Simulation summary

r²SCAN predicts that Cr substituting for Bi in Ba2BiTaO6 in R-3 (1 in 4) has a lattice constant a of 5.995 Å, a c-axis lattice parameter of 14.57 Å, an average distance from the dopant site to its 6 nearest neighbors of 2.136 Å and a per-atom volume change ΔV/V0 of -4.200 %.
GGA-PBEsol predicts that a (110) film of CaLaPdAu (about 10 Å thick) has a lattice constant a of 5.095 Å, a lattice parameter b of 7.206 Å, a mean NN distance of 2.912 Å and a separation of the outermost nuclei along the surface normal of 7.870 Å.
MEAM (force field) gives Fe4Pt5 in #139 an incompressibility of 232 GPa.
HSE predicts that LiTiRhPb in #216 has a calculated band gap of 1.5 eV.
GGA-PBEsol gives the (100) surface of BaSrBiF2 in I4mm (6.2 Å film) a WF of 2.8 eV.
GGA-PBEsol predicts that the Fe4Ir(110) surface in #87 (9.1 Å thick) has a mean NN distance of 2.426 Å, a geometric slab thickness excluding atomic radii of 8.194 Å and a shortest nearest-neighbor distance of 2.380 Å.
GGA-PBEsol gives Se_Ag⁰ in Ag3VSe4 in #215 (pure-element reservoirs, 32-atom supercell) a formation energy of 1.5 eV.
HSE06+D3(BJ) predicts that Sb7As in #42 (remark: doubtful: it includes the strain energy of another functional's geometry) has an E_form of 0.0 eV/atom.
rVV10 gives Sn_S⁰ (site 3 of 3) in Zr2Sn2S3Se5 in #156 (simulation box of 36 atoms) (remark: doubtful: the moment doesn't fit the electron count, so bands are partly filled on this k-mesh) a calculated occupied-unoccupied gap of 0.000 eV.
GGA-PBEsol gives F_O in H4CrO2Cl2 in #12 (substitution level 1/6) (remark: not the ground state) a total magnetization of the cell of 13 μB.
r²SCAN gives the Sr2CuO2ClBr(100) surface in #107 (7.9 Å thick) a WF of 5.2 eV.
GGA-PBEsol predicts that V_Zn⁰ (site 1 of 4) in CdZn4SeTe4 in #8 (simulation box of 30 atoms) has a calculated widest DOS gap near the Fermi level EF of 0.417 eV and a calculated occupied-unoccupied gap of 0.000 eV.
r²SCAN predicts that the Co5Ga4Al(110) surface in #123 (6.0 Å thick) has an electronic density of states near the Fermi level (within about 0.2 eV) of 0.752 states/eV per atom.
HSE gives the Rb2CdF2Cl2(100) surface in #139 (9.1 Å thick) a VBM depth below vacuum of 7.1 eV.
r2SCAN+rVV10 gives the SrCoTeO5(110) surface in #15 (10.4 Å thick) an electron affinity of 3.2 eV.
HSE gives Mg3Cd2BeS3Te3 in #8 (remark: doubtful: it includes the strain energy of another functional's geometry) an enthalpy of mixing ΔH_mix from the Cm end members Cd5BeS3Te3 and Mg5BeS3Te3 of 25.96 meV atom⁻¹.